DFT results

formula & system & functional & result \\
\hline
the first intermediate in the aqueous cleavage of the Ge-Ge bond of Ge(GeH3)2(OH)-GeH3 (a cluster model of germanium) by water (helped by NH3) & 3 further explicit waters, etchant at 1 mol/L, associative path; at this point: adduct & B3LYP-D4/C-PCM & Ge-Ge distance (bond to the leaving group) 2.445 Å \\
second intermediate in the aqueous cleavage of the Ge-Ge bond of Ge(GeH3)(OH)2-GeH3 (a cluster model of germanium) by HF2⁻ & 3 further explicit waters, etchant at 1 mol/L, associative path; at this point: with the bond broken and a new group on the center & B3LYP-D4/C-PCM & Ge-Ge distance (bond to the leaving group) 4.086 Å; Ge-F distance (new bond) 1.792 Å; angle between the new bond and the bond to the leaving group 147 degrees \\
second intermediate in the aqueous cleavage of the Ge-Ge bond of GeH(OH)2-GeH3 (a cluster model of germanium) by HF2⁻ with NH4⁺ & 3 further explicit waters, etchant at 1 mol/L, its parts already together, associative path; at this point: with the bond broken and a new group on the center & B3LYP-D4/C-PCM & Ge-Ge distance (bond to the leaving group) 4.308 Å; Ge-F distance (new bond) 1.779 Å; angle between the new bond and the bond to the leaving group 75 degrees \\
first intermediate in the aqueous cleavage of the Ge-Ge bond of Ge(OH)-Ge at a corner of a ten-atom cage cut from germanium and capped with H, as on a (111) face (a cluster model of germanium) by water & 3 further explicit waters, in pure water, associative path; at this point: adduct & B3LYP-D4/C-PCM & Ge-Ge distance (bond to the leaving group) 2.458 Å \\
third intermediate in the aqueous cleavage of the Ge-Ge bond of Ge(OH)2F-GeH3 (a cluster model of germanium) by HF2⁻ & 3 further explicit waters, etchant at 1 mol/L, associative path; at this point: with the bond broken and a new group on the center & B3LYP-D4/C-PCM & Ge-Ge distance (bond to the leaving group) 4.398 Å \\
fourth transition state in the aqueous cleavage of the Ge-Ge bond of Ge(OH)2F-GeH3 (a cluster model of germanium) by OH⁻ & 3 further explicit waters, etchant at 1 mol/L, associative path; at this point: H transfer & B3LYP-D4/C-PCM & Ge-Ge distance (bond to the leaving group) 4.291 Å; magnitude of the imaginary frequency 1122 cm-1 \\
transition state in the aqueous oxidation of the Ge-Ge bond of GeH(GeH3)2-GeH3 (a cluster model of germanium) by peracetic acid with HF & 3 further explicit waters, etchant at 1 mol/L, its parts already together, one-step oxidation; at this point: 2 Ge-O bonds form, Ge-Ge breaks, O-O breaks and H transfer & B3LYP-D4/C-PCM & Ge-Ge distance (bond to the leaving group) 2.573 Å; magnitude of the imaginary frequency 508 cm-1; Ge-O distance (forming bond) 2.414 Å; angle between the forming bond and the bond to the leaving group 60 degrees \\